Calculated properties

compound  symmetry  functional  result
Al₄LaRuSi₂  P4/mmm  r2SCAN  electrons per atom (filled shells, Al 3p) 1.9; band centre from the Fermi level (filled shells, Al 3p) -3.99 eV; electrons per atom (filled shells, Si 3p) 2.9; band centre from the Fermi level (filled shells, Si 3p) -3.75 eV
Co₄InZr  F4̄3m  r2SCAN  electrons per atom (filled shells, In 5p) 2.8; band centre from the Fermi level (filled shells, In 5p) -3.46 eV
Mn2Pd4GaSb  R-3m  r2SCAN  electrons per atom (filled shells, Ga 4p) 2.5; band centre from the Fermi level (filled shells, Ga 4p) -3.73 eV; electrons per atom (filled shells, Sb 5s) 1.6; band centre from the Fermi level (filled shells, Sb 5s) -10.39 eV; electrons per atom (filled shells, Sb 5p) 3.7; band centre from the Fermi level (filled shells, Sb 5p) -4.37 eV
Au₂Ge₂Sr₅  Cmce  r2SCAN  electrons per atom (filled shells, Au 5d) 9.9; band centre from the Fermi level (filled shells, Au 5d) -4.69 eV; electrons per atom (filled shells, Ge 4s) 1.7; band centre from the Fermi level (filled shells, Ge 4s) -7.76 eV; electrons per atom (filled shells, Ge 4p) 3.9; band centre from the Fermi level (filled shells, Ge 4p) -1.50 eV